First-principles data

With r²SCAN, we obtain for Ag_Sr in orthorhombic WCa2SrN4 [Pmn21, orthorhombic] (1 in 4) a computed maximum gap around the Fermi energy of 2.490 eV and a computed energy gap between occupied and unoccupied states of 0.234 eV.